- 7.9 F atoms/nm² at the interface between CsCl-type IrAl(110) and CsCl-type IrAl(110), listed from the bottom up, close-packed rows parallel: LAK + Landauer transport (remark: the same calculation in r2SCAN missed its lab check on sharp joins of pure metals; an idealized interface; a lower structure may exist) specific resistance 14.1 fΩ m², mean electron reflection probability 80.0 %, Landauer conductance per area 0.05654 ×10¹⁵ S/m²
- the reaction Al(N(CH3)2)3(g) + Rh(CH2CHCH2)(CO)2(g) → RhAl(s) + CH3CHCH2(g) + HN(CH3)2(g) + 2 CH3NCH2(g) + 2 CO(g): r2SCAN+rVV10//rev-vdW-DF2 (remark: this method missed its lab check, putting depositions too far uphill) electronic reaction energy 1.76 eV, reaction free energy with each gas at 1 bar (200 °C) -1.43 eV, reaction free energy with each gas at 1 bar (300 °C) -2.04 eV, reaction free energy with each gas at 1 bar (400 °C) -2.63 eV
- amorphous In-Zn mixed oxide with a molar In-to-Zn ratio of 5:1, Zn atom (bonded to 4 O at 1.93 to 2.04 Å), defect-free, quenched sample 1: LAK on r2SCAN geometries (remark: such values missed their lab check; a learned potential made the glass; the sign means little, as η is near 1) quadrupole coupling C_Q of ⁶⁷Zn 23.8 MHz
- GaN (P63mc), slip by 1/3[-12-10] on (10-10), between atomic planes 1.83 Å apart, under 2% compressive biaxial strain in the plane: DFT-r2SCAN slip vector length 3.120 Å
- an adlayer of NO on Al-terminated Al3Ti(110), 1.4 nm² cell: RPBE//rev-vdW-DF2 (remark: not checked against measurements) mean adsorption energy per adsorbate (negative if bound) (0.7 per nm²) -2.03 eV
- gas-phase abstraction Ti(N(CH3)2)3Cp + H → Ti(CH3NCH2)(N(CH3)2)2Cp + H2: ωB97X-D3(BJ) reaction entropy at 298 K and 1 bar 23.1 J/(mol K), zero-point contribution to the reaction enthalpy -7.2 kJ/mol
- MgO, point defect Bi_Mg: DFT-r2SCAN (remark: the spin is unsure) unpaired electrons (charge +3) 0.0, unpaired electrons (charge +2) 1, unpaired electrons (charge +1) 0.0, unpaired electrons (charge 0) 1, local moment on the Bi atom (charge +2, in its PAW sphere) 0.16 μB, local moment on the Bi atom (charge 0, in its PAW sphere) 0.36 μB
- HfSiO4 (I41/amd), Vac_O-N_O pair, charge 0, spin 1/2, about Cs symmetry, nucleus: Hf with 7 O at 2.04 to 2.23 Å, 3.71 Å from the atom with the most spin: PBEsol on HSE06 geometries (remark: this charge is never the stable one) net spin on the atom (in its Voronoi cell) 0.121 electrons
- a shorted capacitor of polar (Pca21) Hf0.5Zr0.5O2 (111) between Ru(0001) electrodes, 6 cation planes thick, ordered alloy, hcp Ru strained to fit the film, abrupt single-domain model, polarization counted from cubic fluorite, with 1/2 O removed and 1/2 F added for each outermost cation at its top interface: LDA on r2SCAN+rVV10 geometries (remark: not checked against measurements) difference between the polarities in the two interfaces' mean electron barrier (polarized up minus down) 0.01 eV, energy difference between the polarities (polarized up minus down) -0.13 J/m²
- an isolated pair of neutral Fe and Tl atoms, lowest electronic state found, the interaction energy over the bare nuclei's repulsion: scalar-relativistic r2SCAN (remark: not checked against measurements; lacks spin-orbit coupling, which matters here) screening function (1 Å apart) 0.00599, screening function (1.1 Å apart) 0.00427, screening function (1.2 Å apart) 0.00308, screening function (1.3 Å apart) 0.00221, screening function (1.4 Å apart) 0.00156, screening function (1.5 Å apart) 0.00108
- zinc-blende SiGe (F-43m), interstitial B, an ordered alloy, charge 0, spin 1/2, about Cs symmetry, nucleus: Si with 1 B at 1.96 Å and 3 Ge at 2.38 to 2.47 Å, 2.92 Å from the atom with the most spin: DFT-HSE06 (remark: this charge is never the stable one; the isotropic part lacks core polarization) isotropic ²⁹Si hyperfine coupling a -60.2 MHz, axial ²⁹Si hyperfine coupling b (A∥ = a + 2b) -0.59 MHz
- the gas-phase ion-pair formation e⁻ + SnH3(NCO) → SnH2(NCO)⁺ + H⁻ + e⁻: B2GP-PLYP-D3(BJ)//ωB97X-D3(BJ) (remark: not checked against measurements) thermochemical threshold energy at 0 K 10.32 eV
- 2-atom Rh cluster on chlorinated monoclinic HfO2(-111), with 2.3 terminal Cl and 6.9 bridging Cl per nm², lowest form found, including any reaction with the surface: HSE06+D3(BJ)//r2SCAN+rVV10 (remark: the same calculation in r2SCAN+rVV10 missed its lab check; may include a change of the surface itself; an atom lies within the surface; it reacts with the surface, and a lower structure may well be missing) binding energy per atom against isolated adatoms (positive if bound) 0.31 eV
- bare (0001) surface of α-Al2O3, C atom (in CHO2; bonded to H and 2 O) of reacted HCOOH (split into CHO2 (on Al) and H (on O)), coverage 0.73 per nm²: r2SCAN ΔSCF on r2SCAN+rVV10 geometries (remark: not checked against measurements; other products may be lower) initial-state part of the C 1s shift (relative to C bonded to H and 2 O in gaseous HCOOH) -0.67 eV
- gas-phase dissociative ionization e⁻ + GeH3Ph → GeH2Ph + H⁺ + 2 e⁻: ωB97M-V//ωB97X-D3(BJ) (remark: not checked against measurements) thermochemical threshold energy at 0 K 16.94 eV
- 4H-SiC(0001):H (one Si–H bond per topmost Si), reaction Si-H* + RuCp2 → Si-Ru(C5H5)* + CpH (RuCp2 = bis(cyclopentadienyl)ruthenium), 0.98 nm² cell, gas at 10 Pa: transition-state theory on rev-vdW-DF2//r2SCAN+rVV10 (remark: this method missed its lab check on sticking probabilities; a higher saddle may lie on the way; on the hexagonally stacked one of this polytype's two terraces) Arrhenius activation energy of the reaction from the adsorbed state (250 °C) 2.96 eV, log10 of the rate constant of the reaction from the adsorbed state in s⁻¹ (250 °C) -15.6, log10 of the reverse rate constant in s⁻¹ (250 °C) 9.3, log10 of the reaction probability per collision (250 °C) -29.0
- pair of neutral Si and Hg atoms in vacuum, lowest electronic state found, relative to the separate atoms: scalar-relativistic ωB97M-V (remark: not checked against measurements) interaction energy (2 Å apart) 0.943 eV, interaction energy (2.2 Å apart) -0.119 eV, interaction energy (2.4 Å apart) -0.473 eV
- metal-ferroelectric-metal stack of (001)-oriented Pca2_1 HfO2 and Si-terminated WSi2(001) at zero bias, 8 cation planes thick, tetragonal WSi2 strained to fit the film, abrupt single-domain model, polarization counted from cubic fluorite: r2SCAN+rVV10 (remark: not checked against measurements) out-of-plane zero-field polarization of the structure in the film's middle (counted from cubic fluorite) 62.3 μC/cm², electric displacement field in the film's middle 64.0 μC/cm², out-of-plane strain in the film's middle (relative to the bulk at the same in-plane lattice) -0.4 %, mean out-of-plane polar cation-anion offset in the bulk 0.29 Å
- cleavage of chlorine from surface-bound SiCl2I, with SiClI and Cl both staying adsorbed, on CoSi2(111) terminated by silicon: rev-vdW-DF2 Cl-Si distance in the transition state (breaking bond) 2.83 Å, magnitude of the transition state's imaginary frequency (rigid slab) 82 cm-1, net Bader charge on the adsorbate in the transition state -0.48 e, zero-point correction to the forward barrier -0.02 eV
- CoCl2(10-14) with one added CoCl2 unit, reaction Co(py)* + 2 Cl* → CoCl2(py)(g) (py = pyridine) at the added Co atom (originally bonded to 4 Cl), 1.49 nm² cell: RPBE//r2SCAN+rVV10 (remark: not checked against measurements; its electronic state is in doubt) desorption energy of the etch product 0.37 eV
- wurtzite GaN doped with 8.33% B on the cation sites, (0001) film at -3% biaxial strain, one quasi-random Ga44B4N48 cell, lowest unconstrained path found for polarization reversal in 48 formula units: DFT-PBEsol (remark: not checked against measurements) switching barrier 124.2 meV per formula unit
- Si2N2O (Cmc21), Vac_N-C_N pair, charge +3, spin 1/2, about C1 symmetry, nucleus: Si with 1 O at 1.61 Å and 3 N at 1.71 to 1.74 Å, 4.43 Å from the atom with the most spin: r2SCAN on HSE06 geometries (remark: the isotropic part lacks core polarization) isotropic ²⁹Si hyperfine coupling a -5.37 MHz, axial ²⁹Si hyperfine coupling b (A∥ = a + 2b) -0.68 MHz
- clean (100)-oriented TiN surface, S atom (bonded to H and C, and to Ti of the surface) of intact adsorbed PhSH, coverage 0.86 per nm²: r2SCAN ΔSCF on r2SCAN+rVV10 geometries (remark: its lab check passed, but had no case like this) core-level S 2p3/2 binding energy (from the Fermi level, calibrated to one measured line) 164.54 eV
- O-transfer step from adsorbed MoO(CH2CHCH2) to the Mo(110) surface, MoO(CH2CHCH2)* → Mo(CH2CHCH2)* + O*: r2SCAN+rVV10//rev-vdW-DF2 (remark: the same calculation in rev-vdW-DF2 missed its lab check) activation barrier from the adsorbed reactant 0.92 eV